First-principles data

Task: estimate the r2SCAN meta-GGA result for a Zn_Cu center in CuIn2PSe2 (space group I-4m2) (1 in every 5 substituted).
Answer: ΔE_sub 0.01 eV

Q: What does HSE06 hybrid DFT give for a Hf_Bi center in SrAgBiSe3 (space group P2_1/m) (1 in every 4 substituted)?
A: The ΔE_sub is -2.05 eV.